formula & case & method & remark & work function of the bare surface [eV] \\
\hline
clean copper (111) surface & ordered monolayer of the phosphonic acid C8H19O3P (R-PO(OH)2 → RPO3H* + ½ H2, R = octyl), molecular coverage 3.64 nm⁻², 1 per periodic cell & optB88-vdW on rev-vdW-DF2 geometries & not checked against measurements; noisy by about 0.05 eV & 5.08 \\